Calculated properties

compound  symmetry  case  method  N(E) within ~0.4 eV of E_F [states/eV per atom]
HfSnS₂Te₂  P3m1  Te-site Cl (site 4 of 4), 1 in 12  HISS  0.226